Within r²SCAN, Pm<sub>3</sub>AgO<sub>6</sub> (P-1) (remark: 4f levels left out) is found to have a calculated minimum direct band gap of 1.55 eV.